{"compound": "La2ZnNiO6", "space_group": "R-3, No. 148", "method": "hybrid DFT (HSE06)", "calculated least direct gap [eV]": 2.65, "calculated band gap with spin-orbit coupling [eV]": 2.15}
{"compound": "Sr2Bi2O2Se3", "space_group": "C2/m, No. 12", "method": "DFT (r2SCAN)", "gap slope with pressure [meV/GPa]": -41.0, "calculated gap slope with log volume [eV]": 1.71, "calculated least direct gap slope with log volume [eV]": 0.64, "hydrostatic bulk modulus [GPa]": 41.7}
{"compound": "MnTa2S5", "space_group": "Cmcm, No. 63", "method": "r2SCAN+rVV10", "calculated band gap with spin-orbit coupling [eV]": 0.00}
{"compound": "Mn3Sn2V(PO4)6", "space_group": "R3", "method": "r2SCAN+U", "net moment [μB/atom]": 0.4}
{"compound": "La3Ni2Si2N3", "space_group": "I4/mmm, No. 139", "method": "DFT (r2SCAN)", "interband ε2 (3 eV)": 7.5, "interband ε2 (5 eV)": 5.8}
{"compound": "Sc3NiSn2", "space_group": "Pnma, No. 62", "method": "DFT (r2SCAN)", "states at Fermi level with spin-orbit coupling [per eV per atom]": 0.40}
{"compound": "PdPt3S8", "space_group": "R-3m, No. 166", "method": "r2SCAN+rVV10", "electron density of states mass [m_e]": 0.88, "effective density of conduction states at 300 K [per cm³]": 2.1e+19, "distance to the next conduction band [eV]": 0.56, "hole mass [m_e]": 1.4, "hole density of states mass [m_e]": 8.0, "effective density of valence states at 300 K [per cm³]": 5.7e+20}
{"compound": "PdAg2Au3", "space_group": "Fddd, No. 70", "method": "DFT (r2SCAN)", "volume [Å³/atom]": 17}
{"compound": "ordered Rb1.5Na0.5ZnF4", "space_group": "P-3m1, No. 164", "method": "DFT (r2SCAN)", "energy of formation [eV/atom]": -2.8}
{"compound": "Ca5MgTe6", "space_group": "C2/m", "method": "r2SCAN shifted to the HSE06 gap + spin-orbit coupling", "refractive index at long wavelengths": 2.49, "electronic permittivity": 6.21, "refractive index at 589 nm": 2.70, "birefringence at long wavelengths": 0.001, "birefringence at 589 nm": 0.003, "onset of direct absorption at 1 per μm [eV]": 2.82}
{"compound": "RbMgPO4·6H2O", "space_group": "Pmn2_1, No. 31", "method": "r2SCAN+rVV10", "mean electron mass [m_e]": 0.50}
{"compound": "FrFeTe2", "space_group": "Immm", "method": "r2SCAN+rVV10", "volume [Å³/atom]": 38}
{"compound": "La3Te2S2", "space_group": "C2/m, No. 12", "method": "r2SCAN+rVV10", "states at the Fermi level per eV per atom of its element (La 5d)": 0.75, "states at the Fermi level per eV per atom of its element (La 4f)": 0.13, "states at the Fermi level per eV per atom of its element (Te 5s)": 0.001, "states at the Fermi level per eV per atom of its element (Te 5p)": 0.058, "states at the Fermi level per eV per atom of its element (S 3p)": 0.052}
{"compound": "C16H17BrO4", "space_group": "P2_1, No. 4", "method": "r2SCAN+rVV10", "volume [Å³/atom]": 10}
{"compound": "NbOsSb", "space_group": "F-43m", "method": "hybrid DFT (HSE06)", "calculated least direct gap [eV]": 2.25, "calculated band gap with spin-orbit coupling [eV]": 0.89, "calculated least direct gap with spin-orbit coupling [eV]": 2.20}
{"compound": "In2(BF4)F", "space_group": "Cm, No. 8", "method": "r2SCAN+rVV10", "electrons per atom (filled shells, In 5s)": 1.1, "band centre from the valence band top (filled shells, In 5s) [eV]": -4.40, "electrons per atom (filled shells, In 5p)": 1.1, "band centre from the valence band top (filled shells, In 5p) [eV]": -3.18, "electrons per atom (filled shells, B 2p)": 0.8, "band centre from the valence band top (filled shells, B 2p) [eV]": -8.84}
{"compound": "SrCa7Mn6Al2O20", "space_group": "P1", "method": "r2SCAN+U", "other spins edge below the valence band top [eV]": 0.03, "other spins edge above the conduction band bottom [eV]": 0.68}
{"compound": "Ca2Co6P5", "space_group": "I4/mmm, No. 139", "method": "DFT (r2SCAN)", "resistivity times mean free path along worst axis [×10⁻¹⁶ Ω m²]": 43.4}
{"compound": "ordered Sr0.5Ca1.5NI", "space_group": "P3m1, No. 156", "method": "DFT (r2SCAN)", "mean Bader basin volume (Sr) [Å³]": 19.1, "mean Bader basin volume (Ca) [Å³]": 13.9, "mean Bader basin volume (N) [Å³]": 23.3, "mean Bader basin volume (I) [Å³]": 41.3}
{"compound": "ZnNiAs2O7", "space_group": "P2_1/c, No. 14", "method": "r2SCAN+U", "volume [Å³/atom]": 12}
{"compound": "Sc2Ni3Al5", "space_group": "Cmc2_1, No. 36", "method": "DFT (r2SCAN)", "resistivity times mean free path along worst axis [×10⁻¹⁶ Ω m²]": 57.2}
{"compound": "ordered Cr2Ga0.5Al0.5C", "space_group": "P-6m2, No. 187", "method": "DFT (r2SCAN)", "bulk modulus [GPa]": 166}
{"compound": "tungsten", "space_group": "Im-3m, No. 229", "method": "DFT (r2SCAN)", "states at the Fermi level [per eV per atom]": 0.38}
{"compound": "ZrGe2O6", "space_group": "P-31m, No. 162", "method": "DFT (r2SCAN)", "mean electron mass [m_e]": 1.10}
{"compound": "Ba2MgAg3Sb4", "space_group": "P-4m2, No. 115", "method": "r2SCAN+rVV10", "states at Fermi level with spin-orbit coupling [per eV per atom]": 0.10}
{"compound": "C15H10O2", "space_group": "P-1, No. 2", "method": "r2SCAN+rVV10", "energy above hull [meV/atom]": 204, "cohesive energy [eV/atom]": 5.46, "density [g/cm³]": 1.43}
{"compound": "Rb2MnCl6", "space_group": "Fm-3m, No. 225", "method": "r2SCAN+U+rVV10", "bulk over shear modulus": 1.79, "longitudinal sound speed [km/s]": 3.28, "transverse sound speed [km/s]": 1.85, "mean sound speed [km/s]": 2.06, "Debye temperature [K]": 208, "minimum lattice thermal conductivity [W/(m K)]": 0.45}
{"compound": "Li3Pu3SnS8", "space_group": "R-3m, No. 166", "method": "DFT (r2SCAN)", "volume [Å³/atom]": 22}
{"compound": "LaMnF5", "space_group": "C2/c", "method": "r2SCAN+U", "energy of formation [eV/atom]": -3.7}
{"compound": "Cu2BS3", "space_group": "Cmc2_1, No. 36", "method": "DFT (r2SCAN)", "bulk modulus [GPa]": 104}
{"compound": "Zr2Fe2Al", "space_group": "Cmmm", "method": "DFT (r2SCAN)", "field gradient Vzz (Al) [×10²¹ V/m²]": -2.49, "field gradient's asymmetry (Al)": 0.01, "quadrupole coupling size (Al) [MHz]": 8.81, "highest NQR line (Al) [MHz]": 2.64}
{"compound": "CaGaSnH", "space_group": "P3m1", "method": "DFT (r2SCAN)", "calculated band gap [eV]": 0.5}